Compound; Symmetry; Theory; Atomic volume [Å³ per atom]
Ca3V2O8; C2/m; r2SCAN+U; 12.9